We ran DFT (r2SCAN) on ReU₂Si₃ (space group P6₃/mmc) and found that its magnetisation is 0.35 T and its spin polarisation at Fermi level is 81 %.

When NbMoGaC (space group P63mc) is calculated with DFT (r2SCAN), the mean Bader charge (Nb) is 1.25 e, the mean Bader charge (Mo) is 0.88 e, the mean Bader charge (Ga) is -0.47 e and the mean Bader charge (C) is -1.66 e.